Computed values

Formula, Space group, Functional, Bulk modulus [GPa]
Ta3Nb4, I4/mmm, HSE06, 191
PdRh2Pt, I-4m2, PBEsol, 271